Crystal  System  Theory  Remark  Al 2p3/2 binding energy shift relative to the substrate peak [eV]  Al 2p3/2 CLS in the initial-state approximation, relative to the substrate peak [eV]  ΔBE_final(Al 2p3/2) vs. substrate peak [eV]
pristine α-Al2O3(0001)  surface Al atom (bonded to 3 O, and to C of the adsorbate; 0.6 Å above the adsorbate-free surface's top heavy atom) beside reacted AlHMe2 (split into CH3Al (on O), H (on Al) and CH3 (on Al)), surface concentration Γ = 0.73 nm⁻²  r2SCAN ΔSCF on r2SCAN+rVV10 geometries  its lab check passed, but had no case like this; other products may be lower  -1.14  -1.44  0.30